Computed values

hexagonal GaN, Be(Ga), charge state -1 | DFT-r2SCAN (remark: such values missed their lab check, which had only other elements) | initial-state Ga 2p core-level binding-energy shift relative to the perfect crystal, averaged over 11 atoms 3.1 Å from the defect center: -0.45 eV
β-Ga₂O₃, F(O)–S(O) complex, charge state +1, at the O site coordinated by 3 Ga at 1.84–1.94 Å | DFT-r2SCAN (remark: such values missed their lab check, which had only other elements) | defect-induced change in the 2p binding energy of one gallium atom 2.1 Å from the center of the defect (initial-state model, relative to the perfect crystal): 0.93 eV | defect-induced change in the 2p binding energy of one gallium atom 2.5 Å from the center of the defect (initial-state model, relative to the perfect crystal): 0.83 eV | defect-induced change in the 2p binding energy of one gallium atom 2.6 Å from the center of the defect (initial-state model, relative to the perfect crystal): 0.64 eV | defect-induced change in the 2p binding energy of one gallium atom 2.8 Å from the center of the defect (initial-state model, relative to the perfect crystal): 0.49 eV | defect-induced change in the 2p binding energy of one gallium atom 3.3 Å from the center of the defect (initial-state model, relative to the perfect crystal): 0.63 eV | defect-induced change in the 2p binding energy of one gallium atom 3.6 Å from the center of the defect (initial-state model, relative to the perfect crystal): 0.47 eV